DFT results

| Crystal | Case | Functional | Si-O Wiberg bond order (bond to the leaving group) | Intrinsic atomic orbital charge on the central Si [e] | Intrinsic atomic orbital charge on the leaving O [e] |
|---|---|---|---|---|---|
| the second transition state in the aqueous cleavage of the Si-O bond of SiF3-OSi(OH)3 (a cluster model of SiO2) by HF | 1 further explicit water, etchant at 1 mol/L, associative path; at this point: H transfer | ωB97M-V/SMD//B3LYP-D4 | 0.49 | 2.08 | -0.94 |
| the fifth transition state in the aqueous cleavage of the Si-O bond of Si(OSiH3)F2-OSiH3 (a cluster model of SiO2) by OH⁻ | 6 further explicit waters, etchant at 1 mol/L, associative path; at this point: Si-O breaks | ωB97M-V/SMD//B3LYP-D4 | 0.18 | 1.91 | -0.87 |